Simulation summary

1. Hf$_{3}$Nb$_{2}$Ge$_{3}$ in No. 193: r2SCAN formation energy -0.73 eV per atom
2. Cs$_{2}$AuOF in No. 63: HSE06 formation energy -1.51 eV per atom